When monoclinic LiAg2In3O6 (C2/m, no. 12) is calculated with AM05, the calculated band gap is 0.80 eV.

When cubic NbPtIr4 (F-43m, no. 216) is calculated with PBEsol, the calculated band gap is 0.00 eV.